Computed values

## zinc blende CdTe in F-43m, no. 216, self-localized electron
r²SCAN+rVV10 results
remark: no self-trapped carrier was found
polaron binding energy: 0.00 eV

## Al4Fe8U(110) slab in I4/mmm, no. 139, top layer half a plane of Fe, then 2 Al
r2SCAN results
mean of the two principal surface stresses (tension positive): -0.1 N/m

## β-Ga2O3, vacancy-mediated Ge diffusion on the Ga sublattice, charge state -2
r2SCAN results
energy barrier for migration along [0 1 0]: 2.86 eV
energy of the highest saddle point for an impurity jump: 2.86 eV
upper limit of the migration energy within the (0 0 1) plane: 3.26 eV
upper bound on the 3D migration barrier: 3.67 eV

## Au2Ni4Si7(100) slab in C2/m, no. 12, top layer Au, then Si
r2SCAN results
mean of the two principal surface stresses (tension positive): 1.8 N/m

## alpha-GeTe in R3m, no. 160, Ni incorporated on the Ge sublattice, Δμ at the growth limit of lowest defect ΔH_f
r²SCAN+rVV10 with HSE06 band edges results
E_form (E_F at midgap): 0.75 eV

## VSrO3 in P2_1/m, no. 11, Sr/V site exchange, charge: 0
r²SCAN+U results
remark: ends as another defect, in which an exchanged atom lies far from the site that it was given
ΔE for site exchange of a nearby atom pair: 3.82 eV

## double perovskite TiMgLa2O6, vacancy on the O sublattice, site 4e, (x, y, z) = (0.33, 0.22, 0.04), μ limit with the lowest defect E_form
r²SCAN with HSE06 band edges results
remark: further charges may be stable
E_form (E_F at midgap): -1.45 eV

## CuInW2O8 in C2/c, In vacancy, in the growth that favours it most
r²SCAN with HSE06 band edges results
remark: further charges may be stable
E_form (E_F at midgap): 0.05 eV

## sapphire (Al2O3), C–Ga complex (C_Al–Ga_Al)
HSE06 results
remark: shallow levels aren't counted
highest thermodynamically stable charge state: 3 e

## InSe3 in P1, no. 1, self-localized electron
r²SCAN+rVV10 results
remark: no self-trapped carrier was found
polaron binding energy: 0.00 eV

## CaAl2Si2-type Mg2BaAs2, Se incorporated on the As sublattice
HSE06 results
transition level ε(+1/0) measured from the VBM: 1.64 eV
transition level ε(+1/0) measured down from the CBM: 0.03 eV

## InCu4Y(111) slab in F-43m, no. 216, top layer 3 Cu, then Y
r2SCAN results
WF: 4.92 eV